DFT results

transition-state theory on optB88-vdW//r2SCAN+rVV10 run on amorphous SiO₂ film surface with an areal OH density of 4.1/nm², reaction Mo(cht)(CO)3 → Mo(cht)(CO)2* + CO (Mo(cht)(CO)3 = tricarbonyl(cycloheptatriene)molybdenum) at a full inhibitor layer of (dimethylamino)trimethylsilane (bound by SiMe3(NMe2) + H* → SiC3H9* + C2H7N; 2.8 per nm²), less one molecule per cell,, 10 Pa gas pressure, 1.45 nm² cell (remark: not checked against measurements; from a constrained structure, not a true saddle; one patch of a glass that a learned potential made; the slab has a lower form; with estimated vibrations) finished: log10 of the net rate per site in s⁻¹ at 150 °C, ignoring competing reactions = -14.2, log10 of the net rate per site in s⁻¹ at 250 °C, ignoring competing reactions = -11.7, log10 of the net rate per site in s⁻¹ at 350 °C, ignoring competing reactions = -10.0
r²SCAN run on InGaZnO₄ in the amorphous state, 24 Ga atoms, quenched, defect-free, sample ID 6 (remark: not checked against measurements; a learned potential made the glass) finished: average initial-state chemical shift in Ga 1s binding energy for the 10 sites that are 4-fold coordinated by oxygen, referenced to the mean over all gallium sites = -0.02 eV, average initial-state chemical shift in Ga 1s binding energy for the 12 sites that are 5-fold coordinated by oxygen, referenced to the mean over all gallium sites = 0.00 eV
RPBE//rev-vdW-DF2 run on surface reaction MoOCl₄(ads) + AlH₃(ads) → AlH₃Cl(ads) + MoOCl₃(ads) on Mo(110) (remark: this method puts whole depositions too far uphill; a bond is so stretched that an adsorbate may be little more than its pieces) finished: reaction energy for separately adsorbed reactants and products = -0.65 eV
LDA run on orthorhombic Pca2₁ HfO₂, (111) film, biaxial strain ε = -3%, uniform switching, oxygen passing through the cation planes via the Pbcm structure (remark: not checked against measurements) finished: energy barrier for polarization reversal = 136.9 meV per formula unit, ½ΔP on switching, c-axis component = 65.0 μC cm⁻²
RPBE//rev-vdW-DF2 run on reaction Ru(acac)2(CO)2(g) + 2 CH3OH(g) → Ru(s) + 9/2 C2H4(g) + 3 CO2(g) + 2 HCHO(g), acac: acetylacetonate (remark: this method missed its lab check, putting depositions too far uphill) finished: electronic reaction energy ΔEr = 2.67 eV, free energy change of the reaction at 200 °C, 1 bar of each gas = -2.52 eV, free energy change of the reaction at 300 °C, 1 bar of each gas = -3.48 eV, free energy change of the reaction at 400 °C, 1 bar of each gas = -4.43 eV
r2SCAN+rVV10 run on clean Si(100)-p(2×2) with buckled dimers, O atom (bonded to C, and to Si of the surface; O-C 1.31 Å, O-surface Si 1.83 Å) of intact adsorbed Mo(CO)6, θ = 0.85 nm⁻² (remark: at best metastable, as a reacted form is lower) finished: vertical distance above the highest heavy atom of the adsorbate-free surface = 1.3 Å
LAK ΔSCF on r2SCAN geometries run on monoclinic HfO2(010) between W(110) electrodes, W atom (bonded to 10 W at 2.64 to 3.26 Å and 2 Hf at 3.27 to 3.60 Å; in the electrode's outer plane) in a stack (remark: atoms' shifts narrowly missed their lab check; one small model of the interface) finished: W 4f7/2 core-electron binding energy (CEBE) from the Fermi level, with one-line calibration to experiment = 31.08 eV, W 4f binding energy shift relative to the average peak position in the electrode interior = 0.01 eV